First-principles data

## Ti₄GaCuZn₆ (space group P2/m), superlattice with a 1 + 1 repeat
r2SCAN results
average distance from Ga to its 6 nearest neighbors: 2.535 Å
average distance from Cu to its 6 nearest neighbors: 2.467 Å